We ran ωB97M-V//r2SCAN+rVV10 on the reaction O-Ta(NMe2)4* + H → O-Ta(NMe2)3(NMeCH2)* + H2 (hydrogen abstraction by a radical; following O-H* + Ta(NMe2)5 → O-Ta(NMe2)4* + HNMe2; the grafted Ta is bonded to one O of the surface) on α-cristobalite SiO2(101) with 4.9 single silanols per nm² (1.63 nm² cell) (remark: not checked against measurements) and found that its ΔE_ads before reaction (negative if bound) is 0.17 eV, its E_rxn (separated products vs. separated reactants) is -0.63 eV, its pre-desorption reaction energy, from separated reactants to adsorbed products is -0.67 eV and its energy required to desorb the gaseous product is 0.04 eV.
We ran DD-RSH-CAM on a Ta substitutional on Zr (Ta_{Zr}) in ordered Hf0.5Zr0.5O2 (P-1) (chemically ordered alloy) (remark: this method missed its lab check on levels) and found that its no-phonon line energy for hole trapping by the defect in charge state 0 is 5.24 eV, its lattice reorganization energy λ (h⁺ capture, initial q = 0) is 0.98 eV, its average phonon energy ⟨ħω⟩ for hole trapping at a defect of charge 0 is 82 meV, its lower-bound estimate of the Huang–Rhys parameter S for hole trapping in charge state 0 is 11.9, its classical barrier height Eb for nonradiative h⁺ capture at q = 0 is 4.65 eV and its free-to-bound emission peak (radiative hole capture, initial q = 0) is 4.26 eV.
When the gas-phase reaction SiF3(dmae) → SiF3 + dmae (dmae: 2-dimethylaminoethoxo) is calculated with r2SCAN-D4//PBE0-D3(BJ) (remark: not checked against measurements), the enthalpy of bond dissociation at 298 K is 491.6 kJ mol⁻¹.
We ran r2SCAN+rVV10 on ferroelectric orthorhombic (Pca2_1) Hf0.5Zr0.5O2(111) sandwiched between short-circuited Rh(111) electrodes (6 cation planes thick, ordered alloy, fcc Rh strained to fit the film, abrupt single-domain model, polarization counted from cubic fluorite, at the interface that the polarization points away from) (remark: not checked against measurements) and found that its areal density of O(film)–Rh(electrode) contacts is 11.0 per nm², its d_min(O_film–Rh_electrode) is 1.97 angstrom, its average O(film)–Rh(electrode) contact distance is 2.19 angstrom, its areal density of Zr(film)–Rh(electrode) contacts is 17.7 per nm², its d_min(Zr_film–Rh_electrode) is 2.93 angstrom and its average Zr(film)–Rh(electrode) contact distance is 3.46 angstrom.
We ran transition-state theory on rev-vdW-DF2//r2SCAN+rVV10 on the reaction [C2H6N]* + Ru(chd)(CO)3 → [C2H6N]Ru(chd)(CO)2* + CO (Ru(chd)(CO)3 = tricarbonyl(1,3-cyclohexadiene)ruthenium) at a full inhibitor layer of bis(dimethylamino)dimethylsilane (bound by SiMe2(NMe2)2 → SiC4H12N* + C2H6N*; 1.1 per nm²) on TiN(100) (clean surface) (lateral cell area 1.78 nm², under 10 Pa of gas) (remark: not checked against measurements; a spectator ligand has slipped on or left its metal; from a constrained structure, not a true saddle; its electronic state is in doubt; the true top may be higher; with estimated vibrations) and found that its Arrhenius activation energy of the surface reaction starting from the adsorbed state at 250 °C is 2.13 eV, its lg(k/s⁻¹) for the reaction starting from the adsorbed state, 250 °C is -7.5, its lg(k_rev/s⁻¹), T = 250 °C is 3.3 and its log10 γ (γ = reaction probability per collision) at 250 °C is -23.0.
We ran PBE0-D3(BJ) on r2SCAN+rVV10 geometries on the reaction Al-O + H2O → Al-OH + H-O of one molecule with one Al-O bond in a-Al2O3 (lowest-lying among such bonds considered) (remark: barely checked against measurements; a learned potential made the glass; probably about 0.2 eV too low, to judge by coupled cluster on molecules; the search is unsure in glasses with a metal; includes a lasting rearrangement of the glass) and found that its energy of the transition state with respect to the separated reactants (free molecule and glass) is -0.88 eV.
When a single copper adatom supported on monolayer SnS2 in the 1T phase is calculated with DFT (PBEsol) (remark: the same calculation in r2SCAN+rVV10 missed its lab check on barriers), the lowest-barrier direction's hop activation energy is 0.545 eV.
We ran rev-vdW-DF2 on an adjacent V_Mo–H_ad pair in a free-standing 2H-MoSe2 monolayer (remark: not checked against measurements) and found that its formation energy when neutral (from H2 gas and bcc Mo) is 5.58 eV.
When the wet-etch step in which H2SO4 in water breaks the Si-O bond of the SiO2 cluster model Si(OSiH3)3-OH (explicit solvation by 3 extra waters, 1 molar etchant in preassociated form, associative channel) is calculated with LC-ωPBE-D3(BJ)/SMD//B3LYP-D4 (remark: this method missed its lab check; the change with temperature is unreliable), the log10 of the Eyring rate constant per bond (s⁻¹) at 80 °C and 1 M preassociated etchant is 0.1 and the log10 of the Eyring rate constant per bond (s⁻¹) at 160 °C and 1 M preassociated etchant is 0.5.
We ran HSE06 ΔSCF on r2SCAN+rVV10 geometries on an O atom (bonded to Ru, and to Ga of the surface) of intact adsorbed RuO4 on bare amorphous InGaZnO4 (coverage 0.86 per nm²) (remark: its lab check passed, but had no case like this; one small patch, and a learned potential made the glass; less sure, as electrons probably drifted into a level that the hole pulls down) and found that its O 1s core-level binding energy (CLBE, from the surface's pre-adsorption vacuum level, aligned to one measured peak) is 536.80 eV and its O 1s binding energy shift relative to the substrate peak is 0.76 eV.
We ran r2SCAN+rVV10 with HSE06 band edges on a Na substitutional on Al (Na_{Al}) in AlSb (aluminium antimonide) and found that its no-phonon line energy for hole trapping by the defect in charge state -2 is 0.90 eV, its lattice reorganization energy λ (h⁺ capture, initial q = -2) is 0.18 eV, its average phonon energy ⟨ħω⟩ for hole trapping at a defect of charge -2 is 22 meV, its classical barrier height Eb for nonradiative h⁺ capture at q = -2 is 0.70 eV and its free-to-bound emission linewidth at 300 K (hole capture in charge state -2) is 0.24 eV.
We ran RPBE//rev-vdW-DF2 on the cyclic fragment cyclo[CH(SiH3)CHCHCHCH] on the Si-terminated PtSi(011) slab (cell axes b < a < c) (remark: the same calculation in rev-vdW-DF2 missed its lab check) and found that its adsorption energy ΔE_ads (exothermic negative) is -0.94 eV and its formation energy relative to SiH4(g), CH4(g) and H2(g) is 5.73 eV.